Calculated properties

crystal & case & theory & remark & result \\
\hline
amorphous HfO$_{2}$ with 6.7 OH/nm² & reaction O-H* + HfI4 → O-HfI3* + HI at a full inhibitor layer of ethanol (bound by EtOH + OH* → C2H5O* + H2O; 5.9 per nm²), 1.19 nm² periodic slab model & optB88-vdW//r²SCAN+rVV10 & not checked against measurements; a lower path may exist; an unconfirmed saddle; one patch of a glass that a learned potential made & TS energy relative to separated reactants 0.24 eV; activation barrier from the adsorbed state 1.15 eV; shift of the transition-state energy by the inhibitor, inhibited less uninhibited surface, each at its best site 2.21 eV \\
amorphous SiO2 with 4.1 OH per nm² & reaction O-[C4H12NSi]* + Hf(MeCp)2Me(OMe) → O-Hf(MeCp)2(OMe)* + [C4H12NSi]Me (Hf(MeCp)2Me(OMe) = methoxo(methyl)bis(methylcyclopentadienyl)hafnium) at a full inhibitor layer of bis(dimethylamino)dimethylsilane (bound by SiMe2(NMe2)2 + H* → SiC4H12N* + C2H7N; 2.1 per nm²), less one molecule per cell,, 1.45 nm² cell & optB88-vdW//r²SCAN+rVV10 & not checked against measurements; a higher saddle may lie on the way; from a constrained structure, not a true saddle; one patch of a glass that a learned potential made; the reference layer relaxed to a lower form; the slab has a lower form & TS energy relative to separated reactants 1.77 eV; activation barrier from the adsorbed state 3.01 eV \\
amorphous Si3N4 with 4.3 NH2 and 4.3 NH per nm² & reaction [C2H3O2]* + WCl5 → Cl* + [C2H3O2]WCl4 at a full inhibitor layer of acetic acid (bound by AcOH + NH2* → C2H3O2* + NH3; 4.3 per nm²), less one molecule per cell,, 1.16 nm² cell & optB88-vdW//r²SCAN+rVV10 & not checked against measurements; its edge-sharing tetrahedra may be unusually reactive; one patch of a glass that a learned potential made; the slab has a lower form & TS energy relative to separated reactants 0.54 eV; activation barrier from the adsorbed state 1.87 eV; adsorbed-product state energy with respect to the isolated reactants -0.72 eV; ΔE$_{r}$ for non-interacting reactants going to non-interacting products -0.16 eV \\
clean W(110) & reaction Hf(NMe2)4 → C8H23HfN4* + H* (by C-H scission; Hf(NMe2)4 = tetrakis(dimethylamido)hafnium) at a full inhibitor layer of C6H6 (bound by C6H6 → C6H5* + ½ H2; 2.7 per nm²), 1.48 nm² periodic slab model & r²SCAN+rVV10 & not checked against measurements & TS energy relative to separated reactants 0.68 eV; activation barrier from the adsorbed state 1.64 eV; shift of the transition-state energy by the inhibitor, inhibited less uninhibited surface, each at its best site 4.30 eV \\
amorphous Al$_{2}$O$_{3}$ with 7.2 OH/nm² & reaction O-H* + Mo(MeCp)(CO)2(NO) → O-Mo(CO)2(NO)* + MeCpH (Mo(MeCp)(CO)2(NO) = dicarbonyl(methylcyclopentadienyl)(nitrosyl)molybdenum) at a full inhibitor layer of acetic acid (bound by AcOH + OH* → C2H3O2* + H2O; 5.4 per nm²), less one molecule per cell,, 1.11 nm² periodic slab model & r²SCAN+rVV10 & not checked against measurements; a higher saddle may lie on the way; an unconfirmed saddle; one patch of a glass that a learned potential made; the reference layer relaxed to a lower form; the slab has a lower form & TS energy relative to separated reactants 1.95 eV; activation barrier from the adsorbed state 2.84 eV; shift of the transition-state energy by the inhibitor, inhibited less uninhibited surface, each at its best site 1.77 eV \\
bare Cu(111) & reaction [C6H5N]H* + RuO4 → [C6H5N]ORuO2(OH)* at a full inhibitor layer of aniline (bound by aniline → C6H6N* + ½ H2; 5.4 per nm²), 1.48 nm² cell & optB88-vdW//r²SCAN+rVV10 & not checked against measurements & TS energy relative to separated reactants 0.01 eV; activation barrier from the adsorbed state 0.66 eV; adsorbed-product state energy with respect to the isolated reactants -1.31 eV \\
bare TiN(100) & reaction MoCl5 → MoCl4* + Cl* at a full inhibitor layer of CF3COOH (bound by CF3COOH → C2O2F3* + ½ H2; 5.6 per nm²), 1.78 nm² cell & r²SCAN+rVV10 & not checked against measurements; from a constrained structure, not a true saddle & TS energy relative to separated reactants 1.94 eV; activation barrier from the adsorbed state 2.30 eV; shift of the transition-state energy by the inhibitor, inhibited less uninhibited surface, each at its best site 7.57 eV \\
clean Ru(0001) & reaction [C6H13S]* + Ru(EtCp)2 → EtCp* + [C6H13S]Ru(EtCp) (Ru(EtCp)2 = bis(ethylcyclopentadienyl)ruthenium) at a full inhibitor layer of hexanethiol (bound by HexSH → C6H13S* + ½ H2; 5.7 per nm²), less one molecule per cell,, 1.57 nm² periodic slab model & optB88-vdW//r²SCAN+rVV10 & not checked against measurements; an inhibitor lifts off the surface, over an unknown barrier; includes a rearrangement of the surface; the top may be a constrained point on the way into the layer & TS energy relative to separated reactants 2.90 eV \\